r2SCAN run on MgScPd6 [P4/mmm, no. 123], neutral magnesium antisite on the scandium site (MgSc), 32-atom cell finished: mean outward shift of the defect site's first shell of neighbours = -0.008 Å, largest shift of a host atom = 0.009 Å
PBEsol run on double perovskite cesium sodium yttrium chloride, neutral cesium monovacancy (VCs), 30-atom cell finished: mean outward shift of the defect site's first shell of neighbours = 0.091 Å, largest shift of a host atom = 0.214 Å